1. tetragonal Ti8CN3 in P-4m2, V_Ti (q = 0) (site 1 of 4), 24-atom cell, from the pure elements: PET-MAD-S 1.6 (machine-learned potential) defect formation energy 3.76 eV